First-principles data

trinickel aluminide (space group Cmmm, #65) by optB88-vdW (remark: doubtful) → mean Fermi velocity 2.315 10⁵ m/s
BaSn (space group P6₃/mmc, #194), lattice fixed to that of BaBi by optPBE-vdW → mean Fermi velocity 2.410 10⁵ m/s